Task: estimate the GGA-PBEsol result for Mn substituting for Ti (next to 5 C and 1 N) in TiNbCN [C2/m] (1 in 12).
Answer: density of states within about 0.4 eV of the Fermi level 0.397 states/eV per atom, spin polarisation near the Fermi level 1.25 %, net spin moment of the cell 2.292 μB and largest spin moment on one atom 1.912 μB

Q: What does r²SCAN give for a neutral Cu vacancy (4-fold site) in Sr2PdCu3Sn4 [P-4m2] (30-atom cell)?
A: The density of states within about 0.4 eV of the Fermi level is 0.436 states/eV per atom.

Q: What does rVV10 give for an aluminum substitutional on vanadium (Al<sub>V</sub>) in 1T-VS<sub>2</sub> (1 of 9 replaced)?
A: The density of states within about 0.4 eV of the Fermi level is 0.602 states/eV per atom, the spin polarisation near the Fermi level is 25.99 %, the net spin moment of the cell is 5.422 μB and the largest spin moment on one atom is 0.696 μB.

Task: estimate the AM05 result for hexagonal close-packed Al.
Answer: density of states within about 0.4 eV of the Fermi level 0.440 states/eV per atom

Task: estimate the LDA result for Ti6NiBi2 [P31m].
Answer: density of states within about 0.4 eV of the Fermi level 1.079 states/eV per atom

Q: What does N12 give for ordered La<sub>3</sub>In<sub>0.75</sub>Al<sub>0.25</sub> [P4/mmm]?
A: The density of states within about 0.4 eV of the Fermi level is 1.484 states/eV per atom.

Q: What does r²SCAN+SOC give for La<sub>3</sub>V<sub>2</sub>N<sub>6</sub> [I4/mmm]?
A: The density of states within about 0.4 eV of the Fermi level is 0.234 states/eV per atom.

Task: estimate the GGA-PBEsol result for VMoNi<sub>12</sub>InGa [I4mm].
Answer: density of states within about 0.4 eV of the Fermi level 0.764 states/eV per atom and energy of mixing from VMoNi12In2 and VMoNi12Ga2 in the I4/mmm structure 7.495 meV/atom